{"compound": "HfNi2O6Pb", "space_group": "R3", "method": "r2SCAN+U", "density [g/cm³]": 8.61, "energy above competing phases [meV/atom]": 48}
{"compound": "Ag3HO8Se2", "space_group": "Cc", "method": "r²SCAN", "bulk modulus [GPa]": 31}
{"compound": "Fe6Zn", "space_group": "R-3m", "method": "r²SCAN", "volume [Å³ per atom]": 12.0}
{"compound": "LiFeS2", "space_group": "R3m", "method": "r²SCAN", "largest atomic moment [μB]": 3.46, "magnetisation [T]": 0.00, "lead of parallel spins over the best other order [meV per magnetic atom]": -250.3}